Simulation summary

formula, symmetry, system, functional, result
Ag1 Au1 Ga2 Se4, "I-4, no. 82", "Mg_Ag, substitution level 1/5", DFT (r2SCAN), substitutional energy -1.2 eV
PtZn2Al, P63/mmc, "Ge substituting for Al, 1 in 8", DFT (r2SCAN), D(E) averaged from about 0.4 eV below to about 0.4 eV above E_F 0.195 states/eV per atom
Ac4 Cu4 O4 S3 Se1, "I4mm, no. 107", -, MACE-MPA-0 (machine-learned potential), isotropic shear modulus μ (Hill approximation) 33.91 GPa; Hill Young's modulus E_H 87.59 GPa; frequency of the highest optical mode at Γ in the computed cell 474.4 1/cm; formation energy referenced to the P4/nmm phases of AcCuOS and AcCuOSe -1.779 meV atom⁻¹; Poisson's ratio (Hill) 0.292; isotropic aggregate V_P 3.887 km/s
alpha-cristobalite SiO₂, "P4₁2₁2, no. 92", "Pt_Si, substitution level 1/8", DFT (r2SCAN), "⟨d_NN⟩ (dopant site, 4-fold coordination) 1.906 angstrom; volume change per atom 3.685 %"